{"compound": "Al1 Ga1 In4 N6", "space_group": "Cm", "system": "uniaxial strain ∥ [001]: -2%", "method": "GFN1-xTB (tight binding)", "strain energy Es [meV atom⁻¹]": 1.413, "uniaxial tensile stress (negative in compression) [GPa]": -1.437}